Computed values

1. zinc-blende SiGe [F-43m], Re on Si's site, an ordered alloy, in its lowest form at each charge: DD-r2SCAN (remark: not checked against measurements) relaxation volume for q = -1, E$_{F}$ at the VBM 2.9 Å^3, Ω$_{rel}$ for q = -1 with E$_{F}$ at the conduction-band minimum 5.6 Å^3, slope of defect formation energy vs. (001) biaxial tensile strain, charge state -1, Fermi level at VBM -20 meV/%, linear coefficient of E$_{f}$(ε) for uniaxial stress in the [110] direction, ε > 0 in tension, charge state -1, ε$_{F}$ at the VBM -10 meV/%
2. NbSi$_{2}$ [P6$_{2}$22, No. 180], one H atom captured by the Si monovacancy, H with 1 Si and 1 Nb neighbors: DFT (r2SCAN) (remark: rough, from a coarse k-mesh) V$_{rel}$ -0.6 Å^3
3. hexagonal La$_{2}$O$_{3}$ [P$\bar{3}$m1, No. 164], La-site vacancy neighboring Be replacing La, in the lowest-energy configuration along its migration path: hybrid DFT (HSE06) (remark: the pair may not be bound; a rival form or path lies close; not checked against measurements) relaxation volume for q = -4, E$_{F}$ at the VBM 5.0 Å^3, Ω$_{rel}$ for q = -4 with E$_{F}$ at the conduction-band minimum 1.6 Å^3
4. 4H-SiC [P6$_{3}$mc, No. 186], Si-site vacancy neighboring antisite C on the Si sublattice, lowest-energy configuration for each charge state: hybrid DFT (HSE06) (remark: the spin is unsure; not checked against measurements) relaxation volume for q = -2, E$_{F}$ at the VBM -6.1 Å^3, Ω$_{rel}$ for q = -2 with E$_{F}$ at the conduction-band minimum -6.9 Å^3, slope of defect formation energy vs. (001) biaxial tensile strain, charge state -2, Fermi level at VBM 272 meV/%, strain derivative of the defect formation energy for uniaxial stress along [100] (tensile strain positive), charge state -2, E$_{F}$ at the VBM, minimum over defect orientations 103 meV/%, maximum strain derivative of the defect formation energy over orientations, uniaxial tension along [100], charge state -2, Fermi level at the VBM 116 meV/%
5. sapphire (Al$_{2}$O$_{3}$), Mg replacing Al neighboring Ge replacing Al, lowest-energy configuration for each charge state: HSEsol (remark: not checked against measurements) V$_{rel}$ (q = 0) 5.0 Å^3, slope of the defect formation energy versus biaxial strain in the (001) plane (tensile positive) for charge state 0 -141 meV/%, slope of defect formation energy vs. axial tensile strain, uniaxial stress in the [100] direction, q = 0 -50 meV/%
6. α-quartz SiO$_{2}$ [P3$_{2}$21, No. 154], Mg replacing Si neighboring Al replacing Si, lowest-energy configuration for each charge state: DD-r2SCAN (remark: depends on the cell's size; not checked against measurements) relaxation volume for q = -1, E$_{F}$ at the VBM 29.2 Å^3, Ω$_{rel}$ for q = -1 with E$_{F}$ at the conduction-band minimum 8.6 Å^3, slope of defect formation energy vs. (001) biaxial tensile strain, charge state -1, Fermi level at VBM -187 meV/%, strain derivative of the defect formation energy for uniaxial stress along [100] (tensile strain positive), charge state -1, E$_{F}$ at the VBM, minimum over defect orientations -118 meV/%, maximum strain derivative of the defect formation energy over orientations, uniaxial tension along [100], charge state -1, Fermi level at the VBM -14 meV/%
7. monoclinic HfO$_{2}$ [P2$_{1}$/c, No. 14], Ta replacing Hf neighboring Sn replacing Hf, lowest-energy configuration for each charge state: DD-r2SCAN (remark: not checked against measurements) relaxation volume for q = -1, E$_{F}$ at the VBM 12.0 Å^3, Ω$_{rel}$ for q = -1 with E$_{F}$ at the conduction-band minimum 10.8 Å^3, slope of defect formation energy vs. (001) biaxial tensile strain, charge state -1, Fermi level at VBM -126 meV/%, linear coefficient of E$_{f}$(ε) for uniaxial stress in the [100] direction, ε > 0 in tension, charge state -1, ε$_{F}$ at the VBM -99 meV/%
8. wurtzite GaN [P63mc], Mg on Ga's site next to Zn on Ga's site, in its lowest form at each charge: DFT (r2SCAN) (remark: the pair may not be bound; not checked against measurements) relaxation volume for q = -2, E$_{F}$ at the VBM 5.1 Å^3, Ω$_{rel}$ for q = -2 with E$_{F}$ at the conduction-band minimum -6.3 Å^3, slope of defect formation energy vs. (001) biaxial tensile strain, charge state -2, Fermi level at VBM -53 meV/%, strain derivative of the defect formation energy for uniaxial stress along [100] (tensile strain positive), charge state -2, E$_{F}$ at the VBM, minimum over defect orientations -19 meV/%, maximum strain derivative of the defect formation energy over orientations, uniaxial tension along [100], charge state -2, Fermi level at the VBM -16 meV/%